Calculated properties

- Cs4ZnCdSb2H2 in Pm, +1% uniaxial strain along [001], other dimensions held: DFT (PBEsol) strain-induced change in total energy 0.132 meV atom⁻¹, σ_uniaxial (tensile > 0) 0.160 GPa
- WMo2Ni2 in I4mm, -1.6% uniaxial strain along [001]: EAM (force field) (remark: doubtful: it relaxed to a cell whose proportions differ from the given one's by over 8%) strain-induced change in total energy 2.034 meV atom⁻¹, σ_uniaxial (tensile > 0) -2.901 GPa
- C15b MgYNi4, uniaxially strained by -2% along [110]: PET-OMat-S (machine-learned potential) strain-induced change in total energy 3.030 meV atom⁻¹, σ_uniaxial (tensile > 0) -3.449 GPa
- V-Cr compound V7Cr6 in No. 166, (0001) in-plane biaxial strain of +4.5%: r2SCAN meta-GGA (remark: doubtful) strain-induced change in total energy 46.02 meV atom⁻¹
- cubic calcium metasilicate perovskite in No. 221, (001) in-plane biaxial strain of -0.75%: SevenNet-0 (machine-learned potential) strain-induced change in total energy 1.039 meV atom⁻¹, average in-plane stress (σ_xx + σ_yy)/2 (tensile > 0) -2.382 GPa
- InAlB2P4 in P3m1, -3% biaxial strain in the (0001) plane: PET-MAD-S 1.6 (machine-learned potential) strain-induced change in total energy 16.40 meV atom⁻¹, average in-plane stress (σ_xx + σ_yy)/2 (tensile > 0) -5.166 GPa
- Fe-Ir compound Fe3Ir8 in No. 12, applied [001]–[010] shear of +2.25%: r2SCAN meta-GGA (remark: doubtful) strain-induced change in total energy 4.251 meV atom⁻¹, τ 4.418 GPa
- AgCu8 in P-31m, +0.5% uniaxial strain along [1-100]: DFT (PBEsol) strain-induced change in total energy 0.141 meV atom⁻¹, σ_uniaxial (tensile > 0) 0.880 GPa